compound & space group & theory & result \\
\hline
cadmium disulfate & No. 14 & DFT-r2SCAN & elastic constant C11 39.6 GPa; elastic constant C12 17.7 GPa; elastic constant C13 5.2 GPa; elastic constant C22 46.6 GPa; elastic constant C23 10.0 GPa; elastic constant C33 38.5 GPa \\
Mg2HfPd3 & No. 123 & DFT-r2SCAN & elastic constant C11 138 GPa; elastic constant C12 101 GPa; elastic constant C13 91.1 GPa; elastic constant C33 137 GPa; elastic constant C44 48.7 GPa; elastic constant C66 64.2 GPa \\
AsP2 & C2/m & r2SCAN+rVV10 & elastic constant C46 -7.0 GPa \\
Cu2HfTeSe2 & No. 12 & DFT-r2SCAN & elastic constant C11 93.5 GPa; elastic constant C12 30.4 GPa; elastic constant C13 25.7 GPa; elastic constant C22 106 GPa; elastic constant C23 29.2 GPa; elastic constant C33 60.4 GPa \\
Ba3Sn2S7 & P21/c & r2SCAN+rVV10 & elastic constant C11 61.9 GPa; elastic constant C12 22.5 GPa; elastic constant C13 22.4 GPa; elastic constant C22 46.6 GPa; elastic constant C23 27.1 GPa; elastic constant C33 60.3 GPa \\
Y2NiPdO6 & No. 14 & r2SCAN+U & elastic constant C11 262 GPa; elastic constant C12 158 GPa; elastic constant C13 120 GPa; elastic constant C22 309 GPa; elastic constant C23 147 GPa; elastic constant C33 276 GPa \\
Zr2IrZn & No. 38 & DFT-r2SCAN & elastic constant C11 226 GPa; elastic constant C12 151 GPa; elastic constant C13 112 GPa; elastic constant C22 177 GPa; elastic constant C23 96.3 GPa; elastic constant C33 248 GPa \\
Pt9Zn2Sb & No. 123 & DFT-r2SCAN & elastic constant C11 310 GPa; elastic constant C12 191 GPa; elastic constant C13 186 GPa; elastic constant C33 300 GPa; elastic constant C44 78.4 GPa; elastic constant C66 95.9 GPa \\